DFT results

According to DFT-PBEsol, ordered Mg0.25Zn0.75ZrBi in I4mm, no. 107 has a density of states within about 0.4 eV of the Fermi level of 0.468 states/eV per atom, a shear modulus (Hill average) of 34.73 GPa, a Young's modulus (Hill average) of 89.51 GPa, a highest zone-centre vibration of the computed cell of 281.4 cm⁻¹, an energy of mixing from MgZrBi and ZnZrBi in the P4/nmm structure of 11.28 meV/atom and a Poisson's ratio (Hill average) of 0.289.

At the DFT (LDA) level, intermetallic Na2Ni3 in C2/m, no. 12 shows a density of states within about 0.4 eV of the Fermi level of 1.258 states/eV per atom, a spin polarisation near the Fermi level of -30.58 % and a largest spin moment on one atom of 0.333 μB.

At the AM05 level, CdSnGe2As4 in I-4, no. 82 shows a density of states within about 0.4 eV of the Fermi level of 0.463 states/eV per atom.

According to HSEsol, Y3Au2In in P4/mmm has a density of states within about 0.4 eV of the Fermi level of 0.470 states/eV per atom.